Computed values

## (110)-oriented ordered FeGe$_{0.5}$Si$_{0.5}$ surface in P4/mmm, #123, ISPIN = 1
r²SCAN results
E$_{vac}$ − E$_{F}$: 4.8 eV